DFT results

r2SCAN+rVV10 run on TbZnGe (space group P63/mmc) finished: mean atomic volume = 20 Å3/atom